According to r²SCAN+D3(BJ), C26H26Br2N2Te3 (P-1) (remark: doubtful: the result may have an error that comes from the set-up or the analysis) has an effective mass of electrons of 1.70 m_e. At the SevenNet-l3i5 (machine-learned potential) level, La₄BiSbSe₂ (#10) shows a Hill-averaged shear modulus GH of 23.01 GPa, a polycrystalline Young's modulus (Hill) of 60.78 GPa, a polycrystalline Poisson's ratio ν (Hill average) of 0.321, a polycrystalline longitudinal elastic wave velocity vl of 3.597 km s⁻¹, an aggregate shear-wave velocity VS of 1.847 km s⁻¹ and a ΘD (elastic) of 193.7 K. According to DFT-PBEsol, Ba₄AsS₃ (#221) ((111) biaxial strain, ε = +3.6%) has a calculated energy band gap of 0.00 eV. At the DFT-PBEsol level, Nb2Mn3Au (P63/mmc) shows a volume of 13.8 Å3/atom. At the DFT-r2SCAN level, Pb2CdSnSe2S2 (Pm) (+1.6% biaxial strain in the (100) plane, other dimensions held) shows an avg. NN distance rNN of 2.827 Å, a smallest first-neighbour distance of lead of 2.823 Å and a largest Pb–ligand distance in the first coordination shell of 3.449 Å. At the CHGNet 0.3.0 (machine-learned potential) level, Ti₂PtCuAl₂ (#187) (-1.6% [1-100] uniaxial strain) shows a strain energy Es of 0.852 meV atom⁻¹ and a uniaxial stress σ (positive in tension) of -1.109 GPa. According to DFT-PBEsol, La₄ZnCdAs₈ (#121) (+0.5% [100] uniaxial strain) has a volume of 23.9 Å3/atom. At the DFT-PBEsol level, CaSnO3 (R-3) (+1.5% shear strain between [1-100] and [11-20]) shows an absorption edge at α = 10 μm⁻¹ of 4.045 eV, a R at 589 nm of 12.27 %, an index of refraction n for 589 nm light of 2.078, an imaginary refractive index (589 nm) of 0.000, an index of refraction n for 193 nm light of 2.428 and an imaginary refractive index (193 nm) of 0.536.